Computed values

Formula & System & Functional & d(O_ads–Ru_surf), shortest [Å] & d$_{max}$(O-C) within the adsorbate [Å] & C-H bond length of the adsorbed species [Å] & O-H bond length of the adsorbed species [Å] \\
\hline
CH$_{2}$CHCHCH$_{2}$-precovered Ru(0001) (2.0 CH$_{2}$CHCHCH$_{2}$ per nm²) with adsorbed HCOOH & in-plane cell area 1.02 nm² & rev-vdW-DF2 & 2.21 & 1.31 & 1.10 & 1.05 \\